Calculations on initially clean TiN(100) after adsorption of 2.8 O atoms per nm² (in-plane supercell area: 0.71 nm2) with r²SCAN+rVV10 (remark: a rebuilt layer, which a real surface needn't reach) yield a N_broken (back bonds, per cell) of 2.

Calculations on initially bare Al(100), after adsorbing 9.4 F per nm² (1.27 nm² cell) with r²SCAN+rVV10 (remark: a rebuilt layer, which a real surface needn't reach) yield a N_broken (back bonds, per cell) of 21.

With r²SCAN+rVV10, we obtain for a rearranged form of amorphous Si3N4 with NH2 and NH, after adsorbing 1.7 HCl per nm² (1.16 nm² cell) (remark: a rebuilt layer, which a real surface needn't reach; one patch of a glass that a learned potential made) a N_broken (back bonds, per cell) of 3.

Calculations on Si(100)-(2×1), with one H on each dimer atom, after replacing 0.8 H per nm² by Cl (1.18 nm² cell) with r²SCAN+rVV10 yield a N_broken (back bonds, per cell) of 0.0.

With r²SCAN+rVV10, we obtain for fluorinated monoclinic ZrO₂(001) with a bridging F density of 7.5 nm⁻², after HF adsorption at 5.6 nm⁻² (in-plane supercell area: 1.07 nm2) (remark: a rebuilt layer, which a real surface needn't reach) a N_broken (back bonds, per cell) of 2.

With r²SCAN+rVV10, we obtain for N adsorbed on clean Cu(100), coverage 1.0 nm⁻² (in-plane supercell area: 1.01 nm2) a N_broken (back bonds, per cell) of 0.0.

With r²SCAN+rVV10, we obtain for aminated monoclinic HfO2(001), with 3.8 bridging NH2 and 3.8 bridging OH per nm², after replacing 2.8 NH2 per nm² by Br (in-plane supercell area: 1.05 nm2) (remark: the starting surface has a lower form) a N_broken (back bonds, per cell) of 0.0.

Calculations on hydroxylated β-Ga2O3(010), with 5.8 terminal OH and 5.8 bridging OH per nm², after adsorbing 1.5 HCl per nm² (1.37 nm² cell) with r²SCAN+rVV10 yield a N_broken (back bonds, per cell) of 0.0.

Calculations on the initially bare amorphous Al₂O₃ surface at an adsorbed HF coverage of 2.7 nm⁻² (in-plane supercell area: 1.11 nm2) with r²SCAN+rVV10 (remark: a rebuilt layer, which a real surface needn't reach; one patch of a glass that a learned potential made) yield a N_broken (back bonds, per cell) of 2.

With r²SCAN+rVV10, we obtain for initially bare wurtzite ZnO(10-10), after adsorbing 0.7 HBr per nm² (1.34 nm² cell) a N_broken (back bonds, per cell) of 0.0.

With r²SCAN+rVV10, we obtain for initially clean anatase TiO₂(101) after adsorption of 7.8 HF/nm² (in-plane supercell area: 1.16 nm2) (remark: a rebuilt layer, which a real surface needn't reach) a N_broken (back bonds, per cell) of 6.

Calculations on the hydroxylated MgO(111) surface (13.1 bridging OH per nm²) after adsorption of 6.6 HF per nm² (in-plane supercell area: 0.92 nm2) with r²SCAN+rVV10 (remark: a rebuilt layer, which a real surface needn't reach) yield a N_broken (back bonds, per cell) of 18.

Calculations on initially bare Pt(111), after adsorbing 3.7 O per nm² (0.80 nm² cell) with r²SCAN+rVV10 (remark: r2SCAN+rVV10's magnetism here may be an artefact) yield a N_broken (back bonds, per cell) of 0.0.

With r²SCAN+rVV10, we obtain for initially clean AlN(101̄0) after adsorption of 4.3 H atoms per nm² (in-plane supercell area: 0.93 nm2) a N_broken (back bonds, per cell) of 0.0.

Calculations on initially clean RuAl(110) after adsorption of 1.0 N atoms per nm² (in-plane supercell area: 1.00 nm2) with r²SCAN+rVV10 (remark: r2SCAN+rVV10's magnetism here may be an artefact) yield a N_broken (back bonds, per cell) of 0.0.

With r²SCAN+rVV10, we obtain for the initially bare amorphous InGaZnO₄ surface at an adsorbed HBr coverage of 0.9 nm⁻² (in-plane supercell area: 1.16 nm2) (remark: one patch of a glass that a learned potential made) a N_broken (back bonds, per cell) of 0.0.